m-HfO2(-111) fluorinated to 18.3 F per nm², reaction Hf* + 4 F* + Zn(C2H5)2(g) → Hf vacancy + HfF3(C2H5)(g) + ZnF(C2H5)(g) at a top Hf atom (originally bonded to already come out onto the surface, 6.3 Å from its site, and has 6 F), in a rebuilt form of the surface, 1.31 nm² cell; RPBE//r2SCAN+rVV10 (remark: r2SCAN+rVV10 missed its lab check on which materials etch; the surface has many rebuilt forms, and lower ones may exist; the surface is metastable, as it has a lower form); overall reaction energy per removed atom 2.07 eV
Al3Sc (Pm-3m), unsupported (111) film with a thickness of 1.89 nm, made, 8 atomic layers, with 3.5 F atoms/nm² adsorbed in an ordered layer on the top face, 300 K, current along [10-1]; PBEsol on rescaled r2SCAN geometries (remark: not checked against measurements); ballistic electrical conductance per unit width with a rigid -0.2 eV shift of the Fermi level 9.22 G₀/nm; ballistic electrical conductance per unit width with a rigid -0.1 eV shift of the Fermi level 8.35 G₀/nm; ballistic electrical conductance per unit width with a rigid +0.1 eV shift of the Fermi level 8.61 G₀/nm; ballistic electrical conductance per unit width with a rigid +0.2 eV shift of the Fermi level 8.60 G₀/nm
the aqueous cleavage of the In-O bond of In(OH)2(H2O)-OIn(OH)2(H2O) (a cluster model of In2O3) by acetic acid, 3 further explicit waters, etchant at 1 mol/L, a path on which the metal first binds the new group; B3LYP-D4/C-PCM (remark: this method missed its lab check; the metal has fewer neighbors than in many solids, so may react far more easily than its film; the metal may hold too few waters; ωB97M-V's barriers on metals are below measured ones; forms with a further bridge, which can be much lower, were left out); Gibbs free energy at 25 °C of the upper point relative to the lower point (points taken from the ωB97M-V barrier) 37.9 kJ mol⁻¹
methylated amorphous SiO2 with 2.8 Si-CH3/nm² and 1.4 OH/nm² (model of SiOCH), TiBr4 adsorbed, 1.45 nm² cell, gas at 10 Pa; transition-state theory on r2SCAN+rVV10 (remark: not checked against measurements; one patch of a glass that a learned potential made; the slab may have a lower form); log₁₀ of the equilibrium fractional surface coverage of the undissociated molecule at 250 °C, reactions excluded -8.9
amorphous-phase AlOF, ligand transfer F* + AlCl(CH3)2 → CH3* + AlFCl(CH3), which hands CH3 to a top Al atom (originally bonded to 4 F and 2 O), 1.39 nm² cell; rev-vdW-DF2//r2SCAN+rVV10 (remark: r2SCAN+rVV10 missed its lab check on barriers; a higher saddle may lie on the way; a lower path may exist; one site of one small amorphous model; other bonds change too; the barrier may be largely the molecule's release from another site; the starting site has a lower form); activation energy from the adsorbed state 2.20 eV
free-standing wz-GaN(0001) (bulk space group P6_3mc, thickness of 6 cation layers), bare; r2SCAN+rVV10 (remark: not checked against measurements; includes the effect of the field from its faces' net charge); surface excess stress per side of the slab, parallel to the 3.19 Å cell axis (negative if compressive) -2.85 N/m; excess in-plane normal force per unit width per face perpendicular to the 3.19 Å cell edge (positive in tension) -2.79 N/m; magnitude of the excess stress σxy per face (x along the 3.19 Å cell edge) 0.05 N/m
*WCl6 + *SiCl3 → *WCl5 + *SiCl4 on Si-terminated tetragonal-phase WSi2(112); optB88-vdW//rev-vdW-DF2 (remark: the same calculation in rev-vdW-DF2 missed its lab check; a lower path, on which other bonds change too, may exist; a much lower path may exist; DFT didn't follow the whole path; further bonds break past the saddle); activation barrier with respect to the separately adsorbed reactants 2.28 eV
a-MoO3 with 4.1 OH/nm² (Mo native oxide model), (ethylcyclopentadienyl)(pyrrolyl)ruthenium adsorbed, 1.46 nm² cell, gas at 10 Pa; transition-state theory on HSE06-D3(BJ)//r2SCAN+rVV10 (remark: not checked against measurements; one patch of a glass that a learned potential made); log₁₀ of the equilibrium fractional surface coverage of the undissociated molecule at 250 °C, reactions excluded -2.1
amorphous InGaZnO4 of low density (4.75 g/cm³), Ga atom (bonded to 4 O; 3.95 Å from the defect) at interstitial H (charge -1; as a hydroxyl; nearest metals Zn at 2.5 Å, Zn at 2.5 Å, Zn at 3.2 Å, Ga at 3.6 Å and In at 3.6 Å); r2SCAN (remark: not checked against measurements; a learned potential made the glass; metals trap two of the electrons, and in HSE06 such forms are almost never as stable as charge +1; without the cell's charged background, about 0.2 eV higher per unit of positive charge; with the core hole its sign may differ); Ga 1s XPS binding energy shift (initial-state approximation) referenced to the mean of all Ga sites in the defect-free film -0.04 eV; Ga 1s BE shift (initial state only, same atom, defective minus pristine) 0.09 eV
B4 ZnO, pair made of tin at the zinc position and the zinc vacancy (SnZn–VZn), charge 0, atom: O with 1 Sn at 1.93 Å and 2 Zn at 1.95 Å, 1.9 Å from the defect; r2SCAN ΔSCF (remark: such values missed their lab check); binding-energy shift of the O 1s photoemission peak from its position in the defect-free material 0.12 eV; O 1s initial-state CLS vs. defect-free bulk 0.09 eV; core-hole screening component of the oxygen 1s XPS chemical shift vs. the defect-free crystal 0.03 eV
clean Mo(110) surface, reaction Mo(NMe2)4 → Mo(NMe2)3* + NMe2* (Mo(NMe2)4 = tetrakis(dimethylamido)molybdenum) at a full inhibitor layer of acetic acid (bound by AcOH → C2H3O* + O* + ½ H2; 3.9 per nm²), 1.54 nm² cell, gas at 10 Pa; transition-state theory on rev-vdW-DF2//r2SCAN+rVV10 (remark: not checked against measurements; from a constrained structure, not a true saddle; the adsorbed precursor is ionized, so this holds only at about one per cell; the inhibitors move aside, over an unknown barrier; the top may be a constrained point on the way into the layer; with estimated vibrations); log10[k(250 °C)/s⁻¹] for the adsorbed precursor state reacting -6.3
atomic Br adsorbed on Si-terminated, (111)-oriented C54-TiSi2 precovered with 8.8 × 10¹⁴ Si atoms/cm², 1.36 nm² cell; r2SCAN+rVV10//rev-vdW-DF2 (remark: the same calculation in rev-vdW-DF2 missed its lab check on clean surfaces); adsorption energy E_ads (negative = bound) -2.84 eV; shift in adsorption energy vs. the clean surface (positive if weaker) 0.06 eV